Computed values

reactant complex of the gas-phase reaction Hf(N(CH3)2)4 + cyclo[NHSiH2NHSiH2] → Hf(cyclo[NSiH2NHSiH2])(N(CH3)2)3 + HN(CH3)2, singlet; second reactant: a molecular model of a silazane ring of two Si; surface modeled: silicon nitride
functional: r²SCAN-D4//ωB97X-D3(BJ)
remark: not checked against measurements; a structure keeps a stray imaginary mode
ΔH(298 K) relative to separated reactants: -72.3 kJ/mol

an As dangling bond (backed by one As, one Ga and one In) with added F near the interface of Al2O3 on As-terminated In0.5Ga0.5As(001), 1.3 Å into the In0.5Ga0.5As from interface 2, the lower As-terminated (001) face of In0.5Ga0.5As against Al2O3
functional: DFT (r2SCAN)
remark: one site in one model; shallow levels aren't counted; a lower structure may be missing; the passivant doesn't stay bonded at the defect; the defect moves or rebonds away from this site
lowest-energy charge state with the Fermi level at the In0.5Ga0.5As valence band edge: -1 e
q(EF = E_CBM), In0.5Ga0.5As: -2 e